Calculated properties

Crystal & Space group & Theory & Remark & GaPO4–AlPO4 mixing energy (C2221 endmembers as reference) [meV atom⁻¹] \\
\hline
ordered Al0.5Ga0.5PO4 & C2 & PBE & doubtful: it includes the strain energy of another functional's geometry & -0.221 \\